Computed values

Calculations on the reaction O-H* + Cu(hfac)2 → O-Cu(hfac)* + Hhfac (Cu(hfac)2 = bis(hexafluoroacetylacetonato)copper) on methylated amorphous SiO₂ with 2.8 × 10¹⁴ Si-CH₃/cm² and 1.4 × 10¹⁴ OH/cm² (SiOCH model) (2.90 nm² supercell) with rev-vdW-DF2//r2SCAN+rVV10 (remark: not checked against measurements; one patch of a glass that a learned potential made; the slab may have a lower form) yield a reaction energy to the fully separated products, referenced to the separated reactants of 0.38 eV. Calculations on the reaction C8H17S* + H* → OctSH at a full inhibitor layer of 1-octanethiol (bound by OctSH + OH* → C8H17S* + H2O; 4.2 per nm²) on a-HfO₂ with a surface OH coverage of 6.7 per nm² (1.19 nm² supercell) with HSE06-D3(BJ)//r2SCAN+rVV10 (remark: r2SCAN+rVV10 missed its lab check on layers' densities and losses; one patch of a glass that a learned potential made) yield a barrier height of 0.64 eV, a reaction energy to the adsorbed products of -0.20 eV, an overall reaction energy to the desorbed, non-interacting products of 1.23 eV and a ΔE_des (gaseous product) of 1.44 eV.